crystal	method	remark	reaction threshold energy from thermochemistry at 0 K [eV]
gas-phase ion-pair formation e⁻ + SnMe3(O2CH) → SnMe3⁺ + O2CH⁻ + e⁻	r2SCAN-D4//ωB97X-D3(BJ)	not checked against measurements	7.13